We ran RPBE//r2SCAN+rVV10 on the etch step (*O)SiF3 + HF(g) + HF(g) → *OH + HF(g) + SiF4(g) (HF breaking the last Si-O back bond, with a second HF as the proton's relay; once the site has reacted with 2 HF) on α-cristobalite SiO2(101) at 4.9 NH2/nm² (1.63 nm² supercell) (remark: r2SCAN+rVV10 missed its lab check on barriers; a higher saddle may lie on the way; a lower path may exist; a proton is already shared or passed in the adsorbed state; other bonds change too; the surface is metastable, as it has a lower form) and found that its forward barrier from the adsorbed state is 1.97 eV.